Within DFT (r2SCAN), a V$_\text{Ge}^{0}$ center (site 1 of 2) in 4H-germanium (32 atoms/cell) is found to have an avg. 1NN radial relaxation around the defect (+ outward, − inward) of -0.160 angstrom and a maximum change in position of a host atom of 0.357 angstrom.
Within DFT (PBE), a V$_\text{As}^{0}$ center in Tl$_3$AsSe$_2$S in Cm (28 atoms/cell) is found to have an avg. 1NN radial relaxation around the defect (+ outward, − inward) of -0.680 angstrom and a maximum change in position of a host atom of 1.884 angstrom.
Within DFT (PBEsol), a neutral O vacancy (site 4 of 4) in PbSi3O8 in C2 (24-atom cell) (remark: doubtful: the result may have an error that comes from the set-up or the analysis) is found to have an avg. 1NN radial relaxation around the defect (+ outward, − inward) of 0.012 angstrom.
A V$_\text{O}^{0}$ center (site 3 of 3) in NaLiTaNbO$_6$ in C2 (30 atoms/cell) was studied in DFT (PBE), where its avg. 1NN radial relaxation around the defect (+ outward, − inward) equals 0.088 angstrom and its maximum change in position of a host atom equals 0.237 angstrom.
A V$_\text{Mg}^{0}$ center (6-fold site) in Mg$_2$TiSiO$_6$ in Cm (30 atoms/cell) was studied in DFT (PBE), where its avg. 1NN radial relaxation around the defect (+ outward, − inward) equals 0.065 angstrom and its maximum change in position of a host atom equals 0.187 angstrom.
Within DFT (r2SCAN), a W$_\text{Mg}^{0}$ center in double perovskite strontium magnesium tungstate in I4/m (40 atoms/cell) is found to have an avg. 1NN radial relaxation around the defect (+ outward, − inward) of -0.055 angstrom and a maximum change in position of a host atom of 0.077 angstrom.
A neutral Sc vacancy (site 1 of 3) in YSc2N3 in C2/m (24-atom cell) was studied in DFT (PBE), where its avg. 1NN radial relaxation around the defect (+ outward, − inward) equals 0.126 angstrom and its maximum change in position of a host atom equals 0.134 angstrom.
Within DFT-LDA, a neutral N vacancy in VMoN2 in P63/mmc (32-atom cell) is found to have an avg. 1NN radial relaxation around the defect (+ outward, − inward) of 0.035 angstrom and a maximum change in position of a host atom of 0.070 angstrom.
A neutral Hg vacancy in MgHgS2 in R3m (28-atom cell) was studied in DFT (PBE), where its avg. 1NN radial relaxation around the defect (+ outward, − inward) equals -0.106 angstrom and its maximum change in position of a host atom equals 0.204 angstrom.
Within DFT (PBEsol), a V$_\text{Si}^{0}$ center (site 4 of 6) in Si$_6$C$_5$Ge in P1 (36 atoms/cell) is found to have an avg. 1NN radial relaxation around the defect (+ outward, − inward) of 0.214 angstrom and a maximum change in position of a host atom of 1.226 angstrom.
A neutral P-on-Ga antisite (site 3 of 6) in Ga3PAs2 in P3m1 (36-atom cell) was studied in DFT-LDA, where its avg. 1NN radial relaxation around the defect (+ outward, − inward) equals 0.062 angstrom and its maximum change in position of a host atom equals 0.142 angstrom.
Within DFT (PBE), a V$_\text{O}^{0}$ center (next to 1 Fe, 2 Ni and 1 Zn) in ZnFeNiO$_4$ in Imma (28 atoms/cell) is found to have an avg. 1NN radial relaxation around the defect (+ outward, − inward) of 0.005 angstrom and a maximum change in position of a host atom of 0.098 angstrom.
Within DFT (r2SCAN), a Mg$_\text{Cu}^{0}$ center in MgCu$_2$ Laves phase (24 atoms/cell) is found to have an avg. 1NN radial relaxation around the defect (+ outward, − inward) of 0.045 angstrom and a maximum change in position of a host atom of 0.078 angstrom.
A V$_\text{Ti}^{0}$ center in manganese(II) titanate-II (40 atoms/cell) was studied in DFT (PBE), where its avg. 1NN radial relaxation around the defect (+ outward, − inward) equals 0.330 angstrom and its maximum change in position of a host atom equals 0.398 angstrom.
Within DFT (PBE), an Y$_\text{Ta}^{0}$ center (site 1 of 2) in LaYTa$_2$O$_8$ in P2 (24 atoms/cell) is found to have an avg. 1NN radial relaxation around the defect (+ outward, − inward) of 0.199 angstrom and a maximum change in position of a host atom of 0.320 angstrom.
An As$_\text{Cd}^{0}$ center in Cd$_2$AsP$_3$ in C2 (24 atoms/cell) was studied in DFT (PBEsol), where its avg. 1NN radial relaxation around the defect (+ outward, − inward) equals -0.010 angstrom and its maximum change in position of a host atom equals 0.234 angstrom.
An Al$_\text{N}^{0}$ center (next to 6 Al) in GaAl$_2$N$_3$ in P-3m1 (24 atoms/cell) was studied in DFT (r2SCAN), where its avg. 1NN radial relaxation around the defect (+ outward, − inward) equals 0.166 angstrom and its maximum change in position of a host atom equals 0.178 angstrom.
Within DFT (PBE), a V$_\text{N}^{0}$ center (next to 2 Ge and 1 Si) in Ge$_3$Si$_3$N$_8$ in R3 (28 atoms/cell) is found to have an avg. 1NN radial relaxation around the defect (+ outward, − inward) of -0.092 angstrom and a maximum change in position of a host atom of 0.276 angstrom.
Within DFT (PBEsol), a V$_\text{Ge}^{0}$ center (site 3 of 3) in SnGe$_5$Se$_6$ in Pm (24 atoms/cell) is found to have an avg. 1NN radial relaxation around the defect (+ outward, − inward) of 0.051 angstrom and a maximum change in position of a host atom of 0.228 angstrom.
Within DFT (PBE), a V$_\text{Sn}^{0}$ center (site 2 of 4) in SnGe in P3m1 (32 atoms/cell) is found to have an avg. 1NN radial relaxation around the defect (+ outward, − inward) of -0.448 angstrom and a maximum change in position of a host atom of 0.458 angstrom.
Within DFT (PBEsol), a V$_\text{Al}^{0}$ center (6-fold site) in δ-Al$_3$Ni$_2$ in P-3m1 (30 atoms/cell) is found to have an avg. 1NN radial relaxation around the defect (+ outward, − inward) of -0.059 angstrom and a maximum change in position of a host atom of 0.064 angstrom.
A neutral Ag vacancy in AgAl in P-6m2 (under +0.8% of biaxial strain in the (0001) plane, 36-atom cell) was studied in DFT (PBEsol), where its avg. 1NN radial relaxation around the defect (+ outward, − inward) equals -0.056 angstrom and its maximum change in position of a host atom equals 0.089 angstrom.
A V$_\text{Al}^{0}$ center (site 3 of 3) in tetragonal zirconium trialuminide (32 atoms/cell) was studied in DFT (PBEsol), where its avg. 1NN radial relaxation around the defect (+ outward, − inward) equals -0.016 angstrom and its maximum change in position of a host atom equals 0.058 angstrom.
Within DFT (r2SCAN), a V$_\text{Al}^{0}$ center (site 2 of 2) in AlBAs$_2$ in I2$_1$2$_1$2$_1$ (32 atoms/cell) is found to have an avg. 1NN radial relaxation around the defect (+ outward, − inward) of -0.118 angstrom and a maximum change in position of a host atom of 0.252 angstrom.